First-principles data

Compound & System & Theory & E_strain [meV atom⁻¹] & Average in-plane normal stress (+ tensile, − compressive) [GPa] \\
\hline
zinc-blende ZnO & -1.5% isotropic strain within the (110) plane & PET-OMat-S (machine-learned potential) & 3.538 & -3.081 \\